First-principles data

LDA predicts that a Te-on-S substitution in a sheet of GeS (germanium monosulfide) (1/16 substitution) has a calculated widest gap near the Fermi level of 1.110 eV and a calculated gap between filled and empty levels of 1.110 eV.